Calculated properties

According to r²SCAN-D4/SMD//B3LYP-D4, hydrolysis of Si(NH2)3–NHSi(CH3)3 (a cluster mimicking SiCN) at the Si–N bond promoted by H3PO4(aq) (3 additional explicit water molecules, 1 M etchant, associative mechanism) (remark: this method missed its lab check; the change with temperature is unreliable; probably overstates the barrier, as another protonated group would leave first; another of the molecules may react from a side branch more easily; rough, as its top isn't a saddle; ωB97M-V's Si-N barriers are far below those from measured etch rates) has a log10(k_Eyring/s⁻¹) per bond at 80 °C with 1 mol/L etchant of 6.8 and a log10(k_Eyring/s⁻¹) per bond at 160 °C with 1 mol/L etchant of 8.3.
At the HSE06 hybrid DFT level, substitutional Au on the Al site in luzonite-type Ga3AlAs4 (ordered phase of the alloy) shows a lowest charge state that is stable of -2 e.
At the DFT (PBEsol) level, 4-atom Zn cluster on the Ti(0001) surface (lowest-energy flat-lying configuration) (remark: the program warned about an electronic state; the slab's magnetism may be an artefact) shows a d_min(Zn-Zn) in the cluster of 2.64 Å, a shortest interatomic distance to Ti in the surface of 2.52 Å, a total Hirshfeld spin moment of the cluster of 0.0 μB and a cluster adhesion energy referenced to the unrelaxed gas-phase cluster in its supported shape (positive means bound) of 7.34 eV.
At the BEEF-vdW on rev-vdW-DF2 geometries level, an ordered monolayer of the thiol C6H6S (R-SH → RS* + H*, R = phenyl, H* on a surface anion) on bare (10-10) surface of AlN (remark: this kind of calculation missed its lab check) shows a packing density with the lowest energy per molecule among 2.59, 3.24 and 4.32 of 3.24 molecules/nm².
According to r2SCAN meta-GGA, a monolayer of SiTe isostructural with SnS (displacement rotated to the zigzag direction, cell fixed to the polar phase) (remark: not checked against measurements; the gap closes away from the polar form, so it's sensitive to the k-mesh; the gap closes, so it's sensitive to the k-mesh) has a total energy with respect to the polar structure of 150.46 meV per 4-atom cell.
According to HSE06 hybrid DFT, substitutional C on the O site complexed with substitutional Zn on the Al site in alpha-aluminum(III) oxide (R-3c) (charge -1, spin 1, about C1 symmetry, nucleus: O with 4 Al at 1.84 to 1.97 Å, 2.71 Å from the atom with the most spin) has a smallest-magnitude principal value of the ¹⁷O hyperfine tensor of -10.3 MHz, a ¹⁷O HFC principal value Aii (second largest in magnitude) of -10.5 MHz, a ¹⁷O principal hyperfine coupling constant (largest in magnitude) of -20.0 MHz and a core spin-polarisation contribution to A_iso(¹⁷O) of 2.24 MHz.
At the rev-vdW-DF2 level, the band of the O-H stretch of hydrogen-bonded OH bonded to Si (one mode per cell) at the reacting site before the step O-Ru(C5H5)* + HCOOH → O-Ru(O2CH)* + CpH (earlier: RuCp2 binds at O-H and loses Cp as CpH) on α-cristobalite SiO2(101) surface with 4.9 single silanol groups per nm² (cell area 1.6 nm²) (remark: not checked against measurements) shows an IR band intensity per simulation cell (electric field along the surface normal) of 23 km/mol.
According to HSE06 on r²SCAN geometries, an O atom (bonded to 3 Ga; 3.43 Å from the defect) at an O vacancy with one H 4.1 Å away (charge +1; as H on metal; the missing O was bonded to 3 Ga; the metals nearest to the vacant site are Ga at 2.2 Å, Ga at 2.6 Å, Ga at 2.9 Å, Ga at 3.1 Å and Ga at 3.1 Å) in In-Ga-O in the amorphous phase (In:Ga at. ratio 1:5) (remark: such values missed their lab check; a learned potential made the glass) has a ¹⁷O quadrupole coupling C_Q (eQV_zz/h) of 5.58 MHz.
At the HSE06 on r²SCAN geometries level, a Zn atom (bonded to 4 O; to 5 O without the defect; 2.49 Å from the defect) at an O vacancy holding two H (charge +2; as one H on metal and a hydroxyl; the missing O was bonded to 3 In and 1 Zn; nearest metals In at 2.2 Å, In at 2.4 Å, Zn at 2.5 Å, In at 3.1 Å and In at 3.2 Å) in amorphous In-Ga-Zn-O (In:Ga:Zn = 1:3:6) (remark: such values missed their lab check; a learned potential made the glass) shows a ⁶⁷Zn C_Q of 22.1 MHz.
According to PBEsol on HSE06 geometries, substitutional Cr on the B site in c-boron nitride (charge 0, spin 3/2, about C2v symmetry, nucleus: Cr with 4 N at 1.81 to 1.82 Å, part of the defect and with the most spin) has a site spin magnetisation (Voronoi-cell integration) of 2.479 electrons.
According to PBEsol on r²SCAN geometries, Cr at an interstitial site in iridium monosilicide (Pnma) (remark: not checked against measurements) has an E_sol(Cr) vs. bulk Cr of 2.07 eV.
At the RPBE level, an individual Pt adatom at the Zn(0001) B-step with triangular microfacets (remark: the same calculation in r2SCAN+rVV10 missed its lab check on barriers) shows an energy barrier for adatom hops across the upper terrace of 0.002 eV.
At the r²SCAN on HSE06 geometries level, substitutional Ca on the Hf site complexed with substitutional W on the Hf site in baddeleyite-type hafnium(IV) oxide (charge +1, spin 1/2, about C1 symmetry, nucleus: Hf with 7 O at 2.05 to 2.26 Å, 3.78 Å from the atom with the most spin) (remark: this charge is never the stable one; the isotropic part lacks core polarization) shows a ¹⁷⁷Hf Fermi contact hyperfine interaction of -4.35 MHz and an axial part (A∥ − A_iso)/2 of the ¹⁷⁷Hf hyperfine tensor of 0.04 MHz.
At the harmonic transition-state theory on r²SCAN+rVV10//rev-vdW-DF2 level, the reaction Ti(N(CH3)2)3(Cp)* → Ti(N(CH3)2)3* + (Cp)* on Si-terminated C54-TiSi2(111) precovered with 7.7 CH3 per nm² (surface cell area 1.82 nm²) (remark: the same calculation in rev-vdW-DF2 missed its lab check on clean surfaces' barriers; the surface itself rearranges; an adsorbed state may be short-lived; only an estimate, as no saddle converged; may be too fast, as any rise to the separated fragments isn't counted) shows a log10 k_fwd (s⁻¹) at 200 °C of -10.3, a log10 k_fwd (s⁻¹) at 300 °C of -6.1 and a log10 k_fwd (s⁻¹) at 400 °C of -3.1.
At the rev-vdW-DF2 level, an ordered monolayer of the amine C6H7N (R-NH2 → RNH2*, R = phenyl) on bare Cu(110) (3.72 molecules per nm², 1 per cell) (remark: not checked against measurements) shows a Φ_bare of 4.74 eV.
At the HSE06 on r²SCAN geometries level, an O atom (bonded to 1 In and 3 Zn at 1.97 to 2.25 Å) in amorphous In-Ga-Zn-O (In:Ga:Zn = 1:1:2) (undefected host, quenched structure no. 8) (remark: such values missed their lab check; a learned potential made the glass) shows a ¹⁷O quadrupole coupling C_Q (eQV_zz/h) of 3.32 MHz.